Calculated properties

Within PBEsol, F in an interstitial site of the (114) symmetric tilt grain boundary about [1-10] in C11b WSi2 (solute concentration at the boundary of 1 atom/0.82 nm²) (remark: not checked against measurements) is found to have a most negative segregation energy from an interstitial site in bulk WSi2 (negative if segregation is favoured) of -3.27 eV.